Simulation summary

[r2SCAN0] RbMgBiCl6 in P312, at 1.5 GPa: calculated electronic band gap = 5.95 eV